Computed values

Formula	Theory	Remark	Result
the reaction CO2* → CO* + O* on Rh(100)	r2SCAN+rVV10//rev-vdW-DF2	the same calculation in rev-vdW-DF2 missed its lab check	barrier height from the adsorbed reactant to the transition state 0.40 eV; ETS relative to the gas-phase reactant -0.35 eV
elementary step CCCH2CH2C(O)O* + * → CCCH2CH2CO* + O* on Ir(100)	RPBE//rev-vdW-DF2	-	barrier height from the adsorbed reactant to the transition state 0.53 eV